Computed values

P on Si's site next to Zr on Si's site in α-quartz SiO2 (P3221) (charge 0, spin 1/2, about C1 symmetry, nucleus: Si with 4 O at 1.60 to 1.63 Å, 3.0 Å from the atom with the most spin) was studied in DD-PBE0 on HSE06 geometries (remark: this charge is never the stable one; the isotropic part lacks core polarization), where its ²⁹Si Fermi contact term equals -5.97 MHz and its anisotropic ²⁹Si hyperfine constant b (A∥ = a + 2b) equals -0.60 MHz.

the first transition state in the aqueous cleavage of the W-N bond of WO2(OH)-NHWO2OH (a cluster model of the oxidised surface of a nitride of W) by F⁻ (3 further explicit waters, etchant at 1 mol/L, a path on which the metal first binds the new group; at this point: W-F forms and H transfer) was studied in ωB97M-V/SMD//B3LYP-D4, where its WBI(W–N_leaving) equals 0.65, its net atomic charge of the tungsten centre from intrinsic atomic orbitals equals 2.02 e, its IAO atomic charge on the departing N atom equals -0.98 e and its WBI of the forming W–F bond equals 0.07.

Pd_{W} in WO3 (P21/c) (Δμi = 0 for all elements, relative to the elemental phases) was studied in r2SCAN with HSE06 band edges (remark: not checked against measurements), where its E_form (EF at midgap) equals 10.45 eV and its favoured charge state with the Fermi energy at the middle of the band gap equals -2 e.

Co(acac)3 adsorbed on Si-terminated CoSi2(111) precovered with 4.0 Si per nm² (1.49 nm² cell, acac: acetylacetonate) was studied in optB88-vdW//rev-vdW-DF2 (remark: the same calculation in rev-vdW-DF2 missed its lab check on clean surfaces), where its adsorption energy, with more negative values meaning stronger binding equals -1.58 eV and its change in E_ads with respect to the pristine surface (positive = less strongly bound) equals -0.50 eV.

Within r2SCAN+rVV10, the reaction WF4* → WF3* + F* (further dissociation; following WF6 → WF5* + F* and then WF5* → WF4* + F*; the grafted W is bonded to four W of the surface) on clean tungsten (110) surface (A = 1.13 nm² per surface cell) (remark: not checked against measurements) is found to have an E_act of 0.70 eV and a backward reaction barrier of 0.90 eV.

Interstitial Li in monoclinic As2Se3 (P21/c) was studied in DD-RSH-CAM, where its r_min(Li–Se), charge state q = +1 equals 2.64 Å.

Mg_{Ti} in tetragonal TiSrO3 (I4/mcm) (spin magnetic moments of 1 and 0 μB in charge states -1 and -2, respectively) was studied in DFT-HSE06 (remark: one charge is never the lowest (negative U); depends on the cell's size; may include a distortion of the host itself; from an extrapolated curve; such values missed their lab check), where its relaxation energy in charge state -1, from the equilibrium geometry of charge state -2 equals 1.05 eV and its Huang–Rhys S of the final charge state -1 after a vertical transition at the geometry of charge state -2 equals 27.

a CuInP2S6-type monolayer of CuLaP2S6 (homogeneous switching at fixed cell, TS geometry) was studied in r2SCAN+rVV10 (remark: not checked against measurements), where its shortest La-S bond distance (La coordination number 6) equals 2.87 Å, its maximum La–S bond length for La with coordination number 6 equals 2.96 Å, its shortest Cu-S bond distance (Cu coordination number 6) equals 2.34 Å and its maximum Cu–S bond length for Cu with coordination number 6 equals 3.11 Å.

Cl solute at the fcc Rh Σ3 (111)[1-10] STGB (coherent twin) (substitutional at Rh site, 5.33 solute atoms/nm²) was studied in r2SCAN + Landauer transport (remark: this method missed its lab check on pure metals' clean boundaries; may not be converged), where its solute contribution to the specific grain boundary resistance equals 0.292 fΩ m², its resistance-area product equals 0.366 fΩ m², its average probability of electron reflection equals 44.8 % and its Landauer–Büttiker conductance per unit area equals 1.225 ×10¹⁵ S/m².

outward diffusive transport of F at the mixed Al–Co termination of CoAl(110) (fluorine overlayer of 4.4 atoms/nm² (3 per cell), most loosely bound atom migrating from its most stable interstitial site in the top 2.15 Å to its most stable adsorption site, others left adsorbed) was studied in RPBE on rescaled rev-vdW-DF2 geometries (remark: not checked against measurements), where its energy barrier for the entire pathway, neglecting zero-point vibrational energy equals 0.06 eV.

Within HSE06-D3(BJ)//r2SCAN+rVV10, the etch step (*Si)(*SiH)2SiI + I(g) → (*SiH)2SiI2 + *Si• (I• breaking the Si-Si back bond) on Si(110) terminated with one H per outermost Si atom (surface area of 1.25 nm² per cell) (remark: this method missed its lab check on barriers; semilocal DFT tends to lower or remove radicals' barriers; without the halogen atom's spin-orbit coupling) is found to have a transition-state energy relative to the separated reactants of 0.19 eV.

Ge diffusion by exchange with a vacancy in Re (P63/mmc) (on the Re sublattice, in a pair with one Re vacancy) was studied in PBEsol on r2SCAN geometries (remark: the same calculation in r2SCAN missed its lab check on differences between solutes), where its diffusion activation energy at the equilibrium vacancy concentration equals 4.87 eV and its diffusion activation energy at constant vacancy concentration equals 1.38 eV.